Calculated properties

Formula & Space group & Method & K_0 [GPa] \\
\hline
Zn4Mg2SSe5 & #156 & SevenNet-l3i5 (machine-learned potential) & 53 \\